Calculated properties

Ir(111)-(2×2) with 0.25 ML of O in fcc sites, surface Ir atom (bonded to 9 Ir, and to I and Hf of the adsorbate; 1.2 Å below the adsorbate-free surface's top heavy atom) beside intact adsorbed HfI4, surface concentration Γ = 0.98 nm⁻² | PBEsol ΔSCF on r²SCAN+rVV10 geometries (remark: its lab check passed, but had no case like this; partly dissociated, with a bond stretched by over 18%; at best metastable, as a reacted form is lower; a bond of the surface opens) | Ir 4f7/2 core-electron binding energy (CEBE) from E_F on a scale anchored to one measured line 60.52 eV | binding energy offset of the iridium 4f7/2 photoemission peak from the substrate's own peak -0.29 eV